Formula, Space group, Case, Functional, Thermopower S with 1e+18 carriers/cm³ at room temperature [μV K⁻¹], Thermopower S with 1e+19 carriers/cm³ at room temperature [μV K⁻¹], Thermopower S with 1e+20 carriers/cm³ at room temperature [μV K⁻¹], Thermopower S with 1e+21 carriers/cm³ at room temperature [μV K⁻¹]
ordered CuGa0.5Al0.5Te2, I-4, holes, HSE06+SOC, 439, 248, 93, 32